formula; space group; case; theory; remark; result
B₂NP; Pmc2₁, #26; -; GAM; doubtful; "orientationally averaged electronic relative permittivity εr,∞ 8.406; direction-averaged n(0) 2.899"
ordered Ba₀.₇₅Sr₀.₂₅O; Pm-3m, #221; [110], [001] shear strain component = +1.5%; r2SCAN meta-GGA; -; "mean NN distance 2.731 angstrom; minimum first-shell distance around Sr 2.731 angstrom; maximum distance from Sr to its first-shell neighbors 2.731 angstrom"
Rb2Ca2SbBi; P4mm; -; rev-vdW-DF2; -; theoretical band gap Eg 1.2 eV
ordered Sn₀.₂Si₀.₄Ge₀.₄; Cm, #8; under an applied pressure of 1 GPa; r2SCAN meta-GGA; without LO-TO splitting; highest-frequency Γ mode without LO–TO splitting 408 cm^-1